{"formula": "O vacancy in the interfacial region of orthorhombic HfO₂(100) on amorphous SiO₂", "case": "1.8 Å into the orthorhombic HfO2 from interface 1, at a site bonded to 3 Hf", "xc": "HSE", "remark": "one site in one model; this method missed its lab check", "isotropic 177Hf hyperfine parameter at the most spin-polarized atom in charge state -1 [MHz]": 75.3}